{"compound": "KYHf2O6", "space_group": "I-42m", "method": "PBE+U", "direction-averaged hole mass mh (harmonic mean) [m_e]": 1.237}
{"compound": "Na2TiWO6", "space_group": "R3", "method": "PBE", "remark": "doubtful", "direction-averaged hole mass mh (harmonic mean) [m_e]": 2.643}
{"compound": "MoHfO5", "space_group": "#6", "method": "PW91", "direction-averaged hole mass mh (harmonic mean) [m_e]": 1.960}
{"compound": "Hf2SrBaO6", "space_group": "#123", "system": "under biaxial strain of +0.8% in the (110) plane", "method": "PBEsol", "remark": "doubtful", "direction-averaged hole mass mh (harmonic mean) [m_e]": 1.367}
{"compound": "MoWS2Se2", "space_group": "#6", "system": "under biaxial strain of -1.5% in the (001) plane", "method": "PBE+D3(BJ)", "direction-averaged hole mass mh (harmonic mean) [m_e]": 0.849, "strain-induced change in total energy [meV per atom]": 7.072, "mean in-plane stress σ∥ (positive = tensile) [GPa]": -4.062}
{"compound": "ordered AlP0.5Sb0.5", "space_group": "#156", "system": "-0.5% strain applied along the [11-20] axis", "method": "r2SCAN", "direction-averaged hole mass mh (harmonic mean) [m_e]": 0.288, "strain-induced change in total energy [meV per atom]": 0.205, "uniaxial stress (tension positive) [GPa]": -0.534}
{"compound": "aluminium oxide", "space_group": "#160", "system": "-1.2% strain applied along the [0001] axis", "method": "PBE+D4", "direction-averaged hole mass mh (harmonic mean) [m_e]": 0.781, "strain-induced change in total energy [meV per atom]": 1.516, "uniaxial stress (tension positive) [GPa]": -4.480}
{"compound": "Al2YLaO6", "space_group": "#155", "system": "under biaxial strain of -0.5% in the (0001) plane", "method": "LAK", "remark": "doubtful", "direction-averaged hole mass mh (harmonic mean) [m_e]": 1.707}
{"compound": "MgCaF4", "space_group": "#36", "system": "P = 4 GPa", "method": "PBE", "remark": "doubtful", "direction-averaged hole mass mh (harmonic mean) [m_e]": 5.411}
{"compound": "rutile-type calcium dibromide", "system": "-2% strain applied along the [110] axis", "method": "PBEsol", "direction-averaged hole mass mh (harmonic mean) [m_e]": 1.579, "strain-induced change in total energy [meV per atom]": 2.085, "uniaxial stress (tension positive) [GPa]": -0.977}
{"compound": "Li2CsSb", "space_group": "#225", "method": "SCAN", "direction-averaged hole mass mh (harmonic mean) [m_e]": 0.250}
{"compound": "Pb6SSe3Te2", "space_group": "#6", "method": "PBEsol", "remark": "doubtful", "direction-averaged hole mass mh (harmonic mean) [m_e]": 0.100}